Simulation summary

- bare (001) surface of C54-TiSi2, surface Ti atom (bonded to 8 Si, and to Cl of the adsorbate; 0.1 Å above the adsorbate-free surface's top heavy atom; one of 2 alike) beside intact adsorbed MoOCl4, coverage 0.64 × 10¹⁴ cm⁻²: r2SCAN+rVV10 (remark: the thin slab distorts; the surface is metastable, as it has a lower form; partly dissociated, with a bond stretched by over 18%; at best metastable, as a reacted form is lower) shortest Ti–Si bond length 2.61 Å, longest Ti-Si bond distance 2.85 Å, titanium–chlorine bond distance to the adsorbate 2.56 Å